DFT results

monoclinic Ba2YTiO6H in Cm, no. 8 was studied in DFT (r2SCAN), where its volume equals 13.7 Å^3/atom. Within DFT (r2SCAN), rhombohedral Nb2BiNaS4 in R-3m, no. 166 (wavelength: 633, thickness: 10) is found to have a smallest principal value of ħω_p of 0.83 eV, an energy width ΔE of the transparent range above the lowest plasmon resonance of 0.00 eV, a reflectivity R(λ = 633 nm) of 43 %, a plasmonic figure of merit −ε′/ε″ at 633 nm of 0.00, a CIE L* of 69 and an a* of 5.